* Nb2Co3Ge (P63/mmc): DFT (r2SCAN) atomic volume 12.9 Å³ per atom
* TaVGe(0 1 0) slab (Pnma), 6.8-Å-thick slab: HISS (remark: doubtful: it includes the strain energy of another functional's geometry) γ$_{surf}$ 2.89 J/m²
* MgTiAuAg(1 1 0) slab (F-43m), 4.6-Å-thick slab: DFT (r2SCAN) avg. NN distance r$_{NN}$ 2.675 Å, film thickness t from the outermost nuclear positions 2.696 Å, shortest nearest-neighbor distance 2.584 Å
* TiMo$_3$Te$_8$ (Cm): DFT (LDA) D(E) averaged from about 0.4 eV below to about 0.4 eV above E$_F$ 0.473 states/eV per atom
* Ba$_2$Y$_2$Bi$_2$S(1 0 0) slab (I4/mmm), 12.9-Å-thick slab: DFT (r2SCAN) avg. NN distance r$_{NN}$ 2.955 Å, film thickness t from the outermost nuclear positions 10.86 Å, shortest nearest-neighbor distance 2.585 Å
* Sc4GaAl3N8 (Cm): DFT (r2SCAN) calculated largest eigenvalue gap in the neighborhood of the Fermi level 2.993 eV, calculated HOMO-LUMO energy gap ΔE$_{HL}$ 2.993 eV
* RhSi3As2 (P1): hybrid DFT (HSE06) (remark: doubtful) calculated largest eigenvalue gap in the neighborhood of the Fermi level 0.999 eV, calculated HOMO-LUMO energy gap ΔE$_{HL}$ 0.999 eV
* intermetallic SrHfIr₂Al (I4̄m2, no. 119), tantalum-on-hafnium substitution, 1 in every 5 substituted: PET-MAD-S 1.6 (machine-learned potential) substitutional energy 0.39 eV
* ordered NbNiGe$_{0.5}$Si$_{0.5}$ (Pmc2$_1$): PET-OMat-S (machine-learned potential) (remark: without LO-TO splitting) highest Γ-point phonon frequency 399 cm-1
* ordered CdSe$_{0.75}$Te$_{0.25}$(11-20) slab (R3m), 6.6-Å-thick slab: hybrid DFT (HSE06) calculated minimum vertical band gap 2.248 eV
* AuAg$_2$(1 0 0) slab (Immm), 8.5-Å-thick slab: MS0 (remark: doubtful) D(E) averaged from about 0.2 eV below to about 0.2 eV above E$_F$ 0.293 states/eV per atom
* ordered KPbAs$_{0.5}$Sb$_{0.5}$ (P3m1): MACE-MPA-0 (machine-learned potential) atomic volume 37.0 Å³ per atom